Task: estimate the SevenNet-0 (machine-learned potential) result for a neutral O interstitial in Ge3Si7C2 in P3m1 (36-atom cell, from the pure elements) (remark: doubtful: the cells may differ in a second way, such as a distortion that only some of them made, so their differences needn't come from the stated change).
Answer: energy of formation -2.14 eV

Q: What does PET-OMat-S (machine-learned potential) give for neutral interstitial H (H_i) in MnRh6Pt in Pmmm (32-atom supercell, referenced to the pure elements)?
A: The energy of formation is 0.12 eV.